Simulation summary

- CH2CH2I adsorbed on Ru(0001) with a precoverage of 4.9 C2H5 nm⁻², periodic surface cell of 1.02 square nanometres: rev-vdW-DF2 (remark: this method missed its lab check on clean surfaces; an adsorbed state may be short-lived; the layer has a lower arrangement that the search missed; the search may have missed a lower arrangement of the layer) formation energy relative to CH4(g), HI(g) and H2(g) 1.36 eV
- amorphous mixed oxide of indium, gallium and zinc in the atomic proportions 5:1:3, O atom (neighbours Zn at 1.92 Å (which has 4 O), Zn at 1.97 Å (4 O), Zn at 2.00 Å (4 O), In at 2.32 Å (6 O)), pristine, quenched model 5: r2SCAN ΔSCF (remark: not checked against measurements; a learned potential made the glass) O 1s binding energy relative to the average for oxygen in the defect-free film -0.04 eV
- α-cristobalite SiO2(101) slab bearing 4.9 single silanols (≡Si-OH) per square nanometer of surface, band of the Si-O stretch of OH bonded to Si (mixed with the motion of the slab's own bonds; the higher in wavenumber of 2 such; one mode per cell) at the reacting site before the step O-HfI3* + H2O → O-HfI2(OH)* + HI (earlier: HfI4 binds at O-H and loses I as HI), slab model with a cell area of 1.6 nm²: rev-vdW-DF2 average length of the stretching bonds 1.625 Å
- dissociation of adsorbed Al(C2H5)3 into adsorbed Al(C2H5)2 and C2H5 on the Al/Sc-terminated Al3Sc(111) surface bearing 5.2 I atoms per nm², periodic surface cell of 1.16 square nanometres: r2SCAN+rVV10//rev-vdW-DF2 (remark: the same calculation in rev-vdW-DF2 missed its lab check on clean surfaces' barriers; the saddle has no imaginary mode on a rigid slab; it binds differently on the clean surface) transition-state energy relative to that on the clean surface, both referenced to the gas phase 1.03 eV
- an extra Ti atom in amorphous Si3N4, charge +1, Fermi level at mid-gap, mean over cells' lowest sites: r2SCAN+rVV10 on r2SCAN geometries (remark: not checked against measurements; a learned potential made the glass; the guest binds to a flaw of the glass in some cells) solution energy with bulk titanium as the reference state -0.42 eV, E_sol vs. isolated Ti atom -5.29 eV
- the aqueous reaction H2O2 + Si(OH)(GeH3)2(SiH3) → H2O + Si(OH)(GeH3)(SiH3)(OGeH3), undissociated molecules at 1 mol/L in pure water, no explicit solvent: LC-ωPBE-D3(BJ)/SMD//B3LYP-D4 (remark: checked against only a few measurements) ΔG of reaction (25 °C) -438.1 kJ mol⁻¹
- amorphous mixed oxide of indium, gallium and zinc in the atomic proportions 4:1:1, Ga atom (bonded to 4 O at 1.82 to 1.88 Å), pristine, quenched model 5: r2SCAN (remark: such values missed their lab check; a learned potential made the glass) ⁷¹Ga NMR quadrupolar coupling parameter C_Q 15.0 MHz, η (EFG) 0.54
- Si2 Zr1 (Cmcm), vacancy-assisted Cu migration, substitutional on the Zr site, bound to V_Zr, lattice parameters c < a < b: r2SCAN (remark: not checked against measurements) impurity–vacancy binding energy (positive if attractive) -0.08 eV
- amorphous mixed oxide of indium, gallium and zinc in the atomic proportions 2:3:1, In atom (bonded to 7 O; to 6 O without the defect; 2.40 Å from the defect) at an O vacancy (charge +2; the missing O was bonded to 3 In and 1 Ga; nearest metals In at 2.4 Å, In at 2.4 Å, In at 2.5 Å, Ga at 2.6 Å and Ga at 2.6 Å): r2SCAN (remark: such values missed their lab check, which had only other elements; a learned potential made the glass; includes a lasting rearrangement of the glass) C_Q(¹¹⁵In) -99 MHz, η (EFG) 0.68
- gas-phase abstraction Rh(MeCp)(chd) + F → Rh(cyclo[CH2CHCHCHCHCH])(MeCp) + HF, chd: 1,3-cyclohexadiene: PBE0-D3(BJ)//ωB97X-D3(BJ) (remark: the same calculation in ωB97M-V missed its lab check on transition metals' reaction enthalpies) enthalpy change of the reaction at 298 K -213.3 kJ mol⁻¹
- bare amorphous InGaZnO4, C atom (in C5HF6O2; bonded to O and 2 C; one of 2 alike) of reacted hexafluoroacetylacetone (enol) (split into C5HF6O2 (on In and Zn) and H (on O)), coverage 0.86 per nm²: r2SCAN ΔSCF on r2SCAN+rVV10 geometries (remark: not checked against measurements; one small patch, and a learned potential made the glass; other products may be lower) initial-state part of the C 1s shift (relative to C bonded to O and 2 C in gaseous Hhfac, a mean over 2 such atoms) 0.75 eV
- reaction 2 NiCp(NO)(g) + 5/2 [AlH(CH3)2]2(g) → Ni2Al3(s) + 2 AlCp(g) + 2 CO(g) + 3/2 H2(g) + N2(g) + 8 CH4(g): CCSD(T) with measured sublimation enthalpies and rev-vdW-DF2's formation energy of the solid ΔH_298K for the reaction -6.91 eV